Calculated properties

Task: estimate the DFT (PBEsol) result for Sr2SeTe (space group P4/nmm).
Answer: volume per atom 38 Å3/atom

Task: estimate the SevenNet-0 (machine-learned potential) result for Ta₂NbN₃ (space group Amm2).
Answer: volume per atom 11 Å3/atom